Computed values

[PET-MAD-S 1.6 (machine-learned potential)] Be2Ge2P3Sb (C2): cell volume per atom = 19 Å^3/atom